DFT results

low-density amorphous structure of InGaZnO4 at 4.75 grams per cubic centimetre, O atom (bonded to 2 Ga and 2 Zn; to 1 In, 2 Ga and 1 Zn without the defect; 3.28 Å from the defect) at interstitial H (charge -1; as H on metal; nearest metals In at 1.8 Å, Ga at 2.7 Å, Zn at 2.8 Å, Ga at 3.1 Å and In at 3.3 Å) | DFT (r2SCAN) (remark: such values missed their lab check; a learned potential made the glass; usually not the lowest form at this charge; the sign means little, as η is near 1) | C_Q(¹⁷O) 3.17 MHz | EFG asymmetry parameter η 0.94